Computed values

When Hg substituting for Al (next to 8 Al and 4 Ti) in Ti2AgAl5 [P4/mmm] (1 in 20) is calculated with DFT-PBEsol, the DOS within ~0.4 eV of EF is 0.421 states/eV per atom.

When Fe on the Au site (FeAu) in Ni3AuO (nickel gold oxide) [No. 221] (1 in 7) is calculated with r2SCAN+rVV10, the DOS within ~0.4 eV of EF is 0.873 states/eV per atom, the spin polarization ratio near the Fermi energy is -24.24 %, the total spin moment per cell is 6.314 μ_B and the largest local magnetic moment (spin contribution) is 3.419 μ_B.

We ran TPSS on Ta on the Ti site (TaTi) in Ti2Al5 intermetallic [No. 139] (1 in 10) and found that its DOS within ~0.4 eV of EF is 0.680 states/eV per atom.

We ran TM on Cu on the Mn site (CuMn) in Y2MnGa3 intermetallic [No. 194] (25% Cu) (remark: doubtful) and found that its DOS within ~0.4 eV of EF is 0.740 states/eV per atom, its spin polarization ratio near the Fermi energy is -4.45 %, its total spin moment per cell is 2.729 μ_B and its largest local magnetic moment (spin contribution) is 3.082 μ_B.

We ran DFT-PBEsol on a neutral Pb-on-Pd antisite in Cs2PbPdCl6 [Fm-3m] (40-atom cell) and found that its DOS within ~0.4 eV of EF is 0.265 states/eV per atom.

When Zn on the Ta site (ZnTa) in TaS2 (tantalum(IV) sulfide) [No. 166] (25% Zn) is calculated with r2SCAN+D3(BJ), the DOS within ~0.4 eV of EF is 0.548 states/eV per atom.

We ran DFT-r2SCAN on Pb on the As site (PbAs) in LaRhAsO [No. 129] (1 in 8) and found that its DOS within ~0.4 eV of EF is 0.397 states/eV per atom.

We ran DFT-PBEsol on neutral H at an interstitial site (H_i) in La3Au2Ag3 intermetallic [No. 189] (24-atom cell) and found that its DOS within ~0.4 eV of EF is 0.691 states/eV per atom.

We ran DFT-PBEsol on a neutral Co-on-Fe antisite in Fe2IrCo5 [I4/mmm] (32-atom cell) and found that its DOS within ~0.4 eV of EF is 1.087 states/eV per atom, its spin polarization ratio near the Fermi energy is -58.29 %, its total spin moment per cell is 59.71 μ_B and its largest local magnetic moment (spin contribution) is 2.744 μ_B.

We ran r2SCAN+rVV10 on a neutral Mo vacancy (site 3 of 3) in TaMo3Se6Te2 [P1] (24-atom cell) and found that its DOS within ~0.4 eV of EF is 0.457 states/eV per atom.

We ran DFT-PBEsol on La4Pd2Ag5 intermetallic [No. 10] and found that its DOS within ~0.4 eV of EF is 0.681 states/eV per atom.

When In on the Sn site (InSn) in TiSnTaSe6 (titanium tin tantalum selenide) [No. 156] (1 in 4) is calculated with DFT (LDA), the DOS within ~0.4 eV of EF is 0.425 states/eV per atom.

When MgAu2Bi intermetallic [No. 123] is calculated with DFT-PBEsol (remark: doubtful), the DOS within ~0.4 eV of EF is 0.351 states/eV per atom.

We ran DFT-r2SCAN on Ni2Zn3Sn2 intermetallic [No. 194] and found that its DOS within ~0.4 eV of EF is 0.263 states/eV per atom.

When TaNbN [Cm] is calculated with optB88-vdW, the DOS within ~0.4 eV of EF is 0.405 states/eV per atom.

When a neutral vacancy on the Mo sublattice (VMo) in NbMoNi2Al4 intermetallic [No. 115] (32-atom cell) is calculated with DFT-r2SCAN, the DOS within ~0.4 eV of EF is 0.779 states/eV per atom.

We ran vdW-DF-C09 on Sc5Fe2Cu [Fmmm] and found that its DOS within ~0.4 eV of EF is 1.158 states/eV per atom.

We ran r2SCAN+SOC on neutral W on the Ru site (WRu) in NbWRuCo5 intermetallic [No. 25] (32-atom cell) and found that its DOS within ~0.4 eV of EF is 0.781 states/eV per atom.

We ran DFT (LDA) on Y2Fe2CSi2 [No. 12] and found that its DOS within ~0.4 eV of EF is 0.492 states/eV per atom.

We ran HSEsol on Ta4V3 [P6/mmm] and found that its DOS within ~0.4 eV of EF is 0.703 states/eV per atom.

We ran rVV10 on ordered Sr0.5Ca0.5Mg4Ge3 [No. 139] and found that its DOS within ~0.4 eV of EF is 0.208 states/eV per atom.

We ran DFT-r2SCAN on a neutral vacancy on the Co sublattice (VCo) in Rh9Co2Zn intermetallic [No. 123] (48-atom cell) and found that its DOS within ~0.4 eV of EF is 1.060 states/eV per atom, its spin polarization ratio near the Fermi energy is -23.73 %, its total spin moment per cell is 29 μ_B and its largest local magnetic moment (spin contribution) is 2.276 μ_B.

We ran WC on neutral O at an interstitial site (O_i) in Mo2Rh5Co intermetallic [No. 38] (32-atom cell) and found that its DOS within ~0.4 eV of EF is 0.849 states/eV per atom, its spin polarization ratio near the Fermi energy is 0.49 %, its total spin moment per cell is 3.016 μ_B and its largest local magnetic moment (spin contribution) is 0.797 μ_B.

When Mg on a lattice site (Mg_V) in bcc vanadium metal (1 in 32) is calculated with DFT-r2SCAN, the DOS within ~0.4 eV of EF is 1.474 states/eV per atom.